First-principles data

At the AM05 level, Pb3SeTe2 in I4/mmm (remark: doubtful: it includes the strain energy of another functional's geometry) shows a formation energy per atom of -0.45 eV atom⁻¹.
According to AM05, the (100) surface of Ta2WMo2 in C2/m (6.5 Å film) (remark: doubtful: it includes the strain energy of another functional's geometry) has a γ_surf of 3.57 J m⁻².
According to PET-OMat-S (machine-learned potential), RuNiGe2 in P4/mmm has an elastic stiffness coefficient c44 of 25.81 GPa, a Poisson's ratio (Voigt–Reuss–Hill average) of 0.406, a speed of sound (longitudinal, polycrystalline) of 4.710 km/s, a transverse elastic wave velocity in the polycrystal of 1.875 km/s and a θ_D^el of 265.3 K.
At the LDA (VWN) level, Hf3C2N in I4/mmm shows a theoretical VBM–CBM gap of 0.00 eV.